Formula  Symmetry  Case  Functional  Remark  Result  measured
Co(0001) on top of CaWO4(001)  -  -  r2SCAN+rVV10  -  interfacial spacing d 1.61 angstrom  -
Cu2WS4(001) [I-42m] covered by ZrC(100) [Fm-3m]  -  -  r2SCAN+rVV10  -  shortest nearest-neighbor distance across the interface 2.96 angstrom; dipole-induced potential shift at the interface -0.398 eV  -
Sb2Te2Se/SnSe2 heterobilayer  -  -  HSE06 with r2SCAN's spin-orbit shift  unreliable, as it has next to no gap  computed band gap of SnSe2 1.45 eV; computed band gap of Sb2Te2Se 0.762 eV  -
NiAl(110) [Pm-3m] covered by WC(10-10) [P-6m2]  -  -  r2SCAN+rVV10  -  work of separation W_sep 3.85 J/m^2; shortest nearest-neighbor distance across the interface 1.87 angstrom; contact potential difference Φ(WC) − Φ(NiAl) 0.511 eV  -
Ni3Sn4(100) [C2/m]/GaP(110) [F-43m] Schottky contact  -  -  r2SCAN+rVV10 with HSE06 band edges  this method failed a lab check: a barrier's change between two metals on one substrate  electron barrier height 1.49 eV; hole barrier height 0.719 eV  -
BiGeTe3  R-3  -  HSE06  -  computed direct band gap 0.89 eV  -
NaYS2(10-14) [R-3m] covered by Rh(100) [Fm-3m], lattice match 3  -  -  r2SCAN+rVV10  this method failed a lab check: work of separation  work of separation W_sep 1.82 J/m^2  -
R-3c Ba3W2O9(01-12) on F-43m ZnTe(110)  -  -  r2SCAN+rVV10  -  work of separation W_sep 0.506 J/m^2; shortest nearest-neighbor distance across the interface 1.99 angstrom; dipole-induced potential shift at the interface -1.14 eV  -
I4/mmm Ca4Bi2O(001) on Pbam Bi2Al4O9(100), fit 2  -  -  r2SCAN+rVV10 with HSE06 band edges  -  valence-band offset (Ca4Bi2O minus Bi2Al4O9) 3.54 eV; conduction-band offset (Ca4Bi2O minus Bi2Al4O9) 0.601 eV  -
Cmcm InPO4(010) on P63mc ZnO(10-10)  -  -  r2SCAN+rVV10  -  work of separation W_sep 1.59 J/m^2; shortest nearest-neighbor distance across the interface 1.92 angstrom; dipole-induced potential shift at the interface 3.04 eV  -
InP(110) [F-43m] covered by GeS(001) [Pnma]  -  -  r2SCAN+rVV10  -  work of separation W_sep 0.464 J/m^2; shortest nearest-neighbor distance across the interface 2.38 angstrom; dipole-induced potential shift at the interface -0.171 eV  -
ordered Ba0.5Sr0.5Pb3  P3m1  (10-10) surface plane  r2SCAN  -  γ_surf 0.43 J/m^2  -
LaTaO4(100) [P2_1/c]/SnO2(100) [P4_2/mnm] heterostructure  -  -  r2SCAN+rVV10 with HSE06 band edges  -  valence-band offset (LaTaO4 minus SnO2) -0.551 eV; conduction-band offset (LaTaO4 minus SnO2) 1.60 eV  -
Ir(110) [Fm-3m]/GaAs(110) [F-43m] Schottky contact  -  -  r2SCAN+rVV10 with HSE06 band edges  this method failed a lab check: a barrier's change between two metals on one substrate  electron barrier height 0.589 eV; hole barrier height 0.716 eV  Ir on GaAs: Schottky barrier for electrons 0.91 eV (300 K, n-type; average where reported values spread)
PrHg(100) [Pm-3m]/NaMgAs(001) [P4/nmm] Schottky contact  -  -  r2SCAN+rVV10 with HSE06 band edges  this method failed a lab check: a barrier's change between two metals on one substrate; 4f levels left out  electron barrier height -0.0133 eV; hole barrier height 1.77 eV  -
Ti2AlC/CdSe(000-1)  -  -  r2SCAN with HSE06 band edges  this method failed a lab check: a barrier's change between two contacts on one III–V crystal; this method failed a lab check: a barrier's change between two nitrides or other such compounds on Si or Ge  electron barrier height -0.237 eV; hole barrier height 1.65 eV  -
InP(110) [F-43m] covered by HfS3(001) [P2_1/m]  -  -  r2SCAN+rVV10  -  work of separation W_sep 0.237 J/m^2; shortest nearest-neighbor distance across the interface 3.27 angstrom; dipole-induced potential shift at the interface -0.185 eV  -
P63/mmc BN(0001) on Fd-3m Si(110), fit 3  -  -  r2SCAN+rVV10 with HSE06 band edges  -  valence-band offset (BN minus Si) -1.73 eV; conduction-band offset (BN minus Si) 2.67 eV  -
Ca3BiN(110) [Pm-3m] covered by NbO(110) [Pm-3m]  -  -  r2SCAN+rVV10  -  shortest nearest-neighbor distance across the interface 1.86 angstrom; dipole-induced potential shift at the interface 1.08 eV  -
GaS(0001) [P6_3/mmc] covered by Pd(111) [Fm-3m]  -  -  r2SCAN+rVV10  this method failed a lab check: work of separation  work of separation W_sep 1.07 J/m^2  -
R-3m CaCN2(01-12) on I41/a SrAu2O4(112)  -  -  r2SCAN+rVV10  -  work of separation W_sep 1.23 J/m^2; shortest nearest-neighbor distance across the interface 1.46 angstrom; dipole-induced potential shift at the interface -1.86 eV  -
a-ZrO2–Cr3Ru interface  -  -  r2SCAN  a learned potential made the glass  work function of the metal surface exposed by separating the interface 4.15 eV; unrelaxed W_sep 3.04 J/m^2  -
CaO(100) [Fm-3m]/Si(111) [Fd-3m] heterostructure, lattice match 3  -  -  r2SCAN+rVV10 with HSE06 band edges  -  valence-band offset (CaO minus Si) -3.71 eV; conduction-band offset (CaO minus Si) 0.486 eV  -
a-HfO2–HfSi interface  -  -  r2SCAN with HSE06 band edges  a learned potential made the glass; doubtful  hole barrier height 4.29 eV  -